Simulation summary

At the r²SCAN+U level, Li4Mn3Ti3Sn2O16 [Cm] shows a mean atoms-in-molecules (AIM) charge on Li of 0.90 e, a mean atoms-in-molecules (AIM) charge on Mn of 1.72 e, a mean atoms-in-molecules (AIM) charge on Ti of 2.37 e, a mean atoms-in-molecules (AIM) charge on Sn of 2.56 e and a mean atoms-in-molecules (AIM) charge on O of -1.31 e.

At the r²SCAN+U+rVV10 level, C12H20CoN2O12 [P-1] shows a mean atoms-in-molecules (AIM) charge on N of -0.70 e, a mean atoms-in-molecules (AIM) charge on H of 0.44 e, a mean atoms-in-molecules (AIM) charge on Co of 1.50 e, a mean atoms-in-molecules (AIM) charge on C of 0.44 e and a mean atoms-in-molecules (AIM) charge on O of -1.18 e.

At the r2SCAN level, CuF3 [P6322] shows a mean atoms-in-molecules (AIM) charge on Cu of 1.78 e and a mean atoms-in-molecules (AIM) charge on F of -0.59 e.

At the r2SCAN level, Mg3IrBi [Pmma] shows a mean atoms-in-molecules (AIM) charge on Mg of 1.51 e, a mean atoms-in-molecules (AIM) charge on Ir of -3.13 e and a mean atoms-in-molecules (AIM) charge on Bi of -1.40 e.

According to r²SCAN+U, ScIn2VO6 [R3] has a mean atoms-in-molecules (AIM) charge on Sc of 2.11 e, a mean atoms-in-molecules (AIM) charge on In of 1.94 e, a mean atoms-in-molecules (AIM) charge on V of 1.97 e and a mean atoms-in-molecules (AIM) charge on O of -1.33 e.

At the r2SCAN level, Mn3C2 [Pnma] shows a mean atoms-in-molecules (AIM) charge on Mn of 0.94 e and a mean atoms-in-molecules (AIM) charge on C of -1.40 e.

According to r2SCAN, UPb3 [Pm-3m] has a mean atoms-in-molecules (AIM) charge on U of 1.33 e and a mean atoms-in-molecules (AIM) charge on Pb of -0.44 e.

According to r²SCAN+U, MnSb2O6 [C2/m] has a mean atoms-in-molecules (AIM) charge on Mn of 1.64 e, a mean atoms-in-molecules (AIM) charge on Sb of 3.02 e and a mean atoms-in-molecules (AIM) charge on O of -1.28 e.

According to r2SCAN, SmRu2 [Fd-3m] has a mean atoms-in-molecules (AIM) charge on Sm of 1.42 e and a mean atoms-in-molecules (AIM) charge on Ru of -0.71 e.

At the r2SCAN level, DyRhIn [P-62m] shows a mean atoms-in-molecules (AIM) charge on Dy of 1.54 e, a mean atoms-in-molecules (AIM) charge on Rh of -1.48 e and a mean atoms-in-molecules (AIM) charge on In of -0.06 e.

At the r2SCAN level, Hf2Mn4Ga3C3 [C2/c] shows a mean atoms-in-molecules (AIM) charge on Hf of 1.78 e, a mean atoms-in-molecules (AIM) charge on Mn of 0.74 e, a mean atoms-in-molecules (AIM) charge on Ga of -0.53 e and a mean atoms-in-molecules (AIM) charge on C of -1.64 e.

According to r2SCAN, RuIr [Pmmn] has a mean atoms-in-molecules (AIM) charge on Ru of 0.19 e and a mean atoms-in-molecules (AIM) charge on Ir of -0.19 e.

According to r²SCAN+U, BaCrF5 [C2/c] has a mean atoms-in-molecules (AIM) charge on Ba of 1.75 e, a mean atoms-in-molecules (AIM) charge on Cr of 2.08 e and a mean atoms-in-molecules (AIM) charge on F of -0.77 e.

At the r2SCAN level, MgZr2Zn [Cm] shows a mean atoms-in-molecules (AIM) charge on Mg of 1.39 e, a mean atoms-in-molecules (AIM) charge on Zr of 0.00 e and a mean atoms-in-molecules (AIM) charge on Zn of -1.39 e.

According to r²SCAN+rVV10, AuAlSe2 [I-42m] has a mean atoms-in-molecules (AIM) charge on Au of -0.09 e, a mean atoms-in-molecules (AIM) charge on Al of 2.16 e and a mean atoms-in-molecules (AIM) charge on Se of -1.04 e.

According to r2SCAN, Pt5Ag2Zn [I4/mmm] has a mean atoms-in-molecules (AIM) charge on Pt of -0.25 e, a mean atoms-in-molecules (AIM) charge on Ag of 0.23 e and a mean atoms-in-molecules (AIM) charge on Zn of 0.81 e.